Computed values

According to PBEsol on HSE06 geometries, a Ge(Al)-V(O) pair in α-aluminum(III) oxide (R-3c, rhombohedral) (charge -2, spin 1/2, about C1 symmetry, nucleus: Al with 5 O at 1.84 to 2.03 Å, 2.68 Å from the atom with the most spin) has a ²⁷Al CQ of -4.44 MHz and a Voronoi spin population of the atom of 0.060 electrons.
At the DD-PBE0 on HSE06 geometries level, the N(Al) defect in wurtzite aluminium nitride (charge +1, spin 1/2, about Cs symmetry, nucleus: Al with 4 N at 1.86 to 2.11 Å, 3.12 Å from the atom with the most spin) (remark: the sign means little, as η is near 1) shows a ²⁷Al CQ of 10.9 MHz.